{"formula": "cubic HfO2", "sg": "Fm-3m", "xc": "PBEsol", "theoretical lowest direct band-gap energy E_dir [eV]": 3.747, "experimental value": "HfO2 (phase not stated): smallest direct gap = 5.9 eV"}
{"formula": "ordered Ge₀.₅Si₀.₅C", "sg": "R3m", "case": "+1% biaxial strain in (112̄0), no Poisson relaxation", "xc": "optB88-vdW", "theoretical lowest direct band-gap energy E_dir [eV]": 2.871}
{"formula": "SnIn2ZrO6", "sg": "R32", "xc": "PBE", "theoretical lowest direct band-gap energy E_dir [eV]": 1.606}
{"formula": "InAlP2", "sg": "R3m", "xc": "LDA", "theoretical lowest direct band-gap energy E_dir [eV]": 1.431, "experimental value": "Al0.5In0.5P (alloy, F-43m): smallest direct gap = 2.61 eV (film, 6e+17 carriers per cm³, p-type cladding layer in laser structure, photoreflectance)"}
{"formula": "BaPbZr2O6", "sg": "Cm", "case": "-2.25% biaxial strain in the (100) plane", "xc": "HSE06@PBE", "theoretical lowest direct band-gap energy E_dir [eV]": 5.380}
{"formula": "ZrSiO4", "sg": "Cmmm", "xc": "B3LYP", "theoretical lowest direct band-gap energy E_dir [eV]": 3.465}
{"formula": "ordered BeSe₀.₂₅Te₀.₇₅", "sg": "P4̄m2", "xc": "GW (G0W0@PBE)", "theoretical lowest direct band-gap energy E_dir [eV]": 2.778}
{"formula": "Mo₂W₂Se₅Te₃", "sg": "P3m1", "case": "+1.2% shear deformation between [112̄0] and [11̄00]", "xc": "GLLB-SC", "theoretical lowest direct band-gap energy E_dir [eV]": 1.106}